First-principles data

[DFT (r2SCAN)] Rb2FeF5 in P4/mmm, +3% uniaxial strain along [001]: magnetic moment = 0.00 μB/atom
[r2SCAN+D3(BJ)] triclinic C₈H₂₈F₆N₂O₄V₂ in P1̄, no. 2, at 0.5 GPa (remark: without LO-TO splitting): maximum zone-center phonon frequency (no LO-TO splitting) = 3349 1/cm
[r2SCAN+SOC] W3Se4 in P63/m, on the lattice of Nb3Se4 (remark: doubtful: the average over energy may be far from the value at the Fermi level itself, and can even change the other way): density of states within about 0.4 eV of the Fermi energy = 0.597 states/eV per atom
[hybrid DFT (HSE06)] monoclinic Al₈AgNiPt₂ in P2/m, no. 10 (remark: doubtful: it includes the strain energy of another functional's geometry): formation enthalpy = -0.45 eV/atom
[DD-RSH-CAM] orthorhombic FeMgLiO₃ in Imm2, no. 44: theoretical VBM–CBM gap = 5.28 eV
[hybrid DFT (HSE06)] BaSrSn4 in P2/m: theoretical VBM–CBM gap = 0.00 eV
[GAM] Mg4La4CdAg3In4 in P-43m: theoretical VBM–CBM gap = 0.00 eV
[DFT (r2SCAN)] trigonal Al₂Cr₃MoC₂ in P3m1, no. 156, biaxial ε∥ = -0.5%, (101̄0) plane: density of states within about 0.2 eV of the Fermi energy = 0.660 states/eV per atom, ΔE vs. the undeformed cell = 0.798 meV atom⁻¹, mean in-plane stress (negative in compression) = -2.262 GPa
[rVV10+SOC] tetragonal NdOI in P4/nmm, no. 129: maximum spin magnetic moment on a single atom = 2.862 Bohr magnetons, largest absolute orbital contribution to an atom's magnetic moment = 2.342 Bohr magnetons
[MACE-MPA-0 (machine-learned potential)] tetragonal BaSiN₂ in I4̄2d, no. 122: G_Hill = 45.03 GPa, modulus of elasticity (Hill average) = 120.1 GPa, C11 = 252.6 GPa, C12 = 60.25 GPa, C13 = 96.05 GPa, C33 = 123.6 GPa
[DFT-LDA] orthorhombic Pb₃SnIn₂Fe₆ in Imm2, no. 44 (remark: not the ground state): density of states within about 0.4 eV of the Fermi energy = 0.819 states/eV per atom, spin polarization near the Fermi level = -38.53 %, maximum spin magnetic moment on a single atom = 2.263 Bohr magnetons
[vdW-DF2] rhombohedral ordered YP₀.₈Sb₀.₂ in R3̄m, no. 166: density of states within about 0.2 eV of the Fermi energy = 0.158 states/eV per atom
[AM05] trigonal GaZn₂Y₃ in P3̄m1, no. 164, biaxial ε∥ = +2.4%, (0001) plane: density of states within about 0.2 eV of the Fermi energy = 0.908 states/eV per atom
[HSE06+D3] monoclinic ordered GaI₀.₅Br₀.₅ in C2/m, no. 12, biaxial ε∥ = -2.4%, (001) plane: theoretical VBM–CBM gap = 1.29 eV
[MACE-MPA-0 (machine-learned potential)] tetragonal AlKSe₂ in I4/mcm, no. 140, biaxial ε∥ = -1.2%, (001) plane: V/N = 26.5 Å^3/atom
[DFT (PBEsol)] rhombohedral GaIn₃NAs₃ in R3m, no. 160, at 4 GPa: density of states within about 0.2 eV of the Fermi energy = 0.134 states/eV per atom